Simulation summary

With r²SCAN, we obtain for the (011) face of BiAs2P7 (#14) a valence band maximum below the vacuum level of 5.52 eV.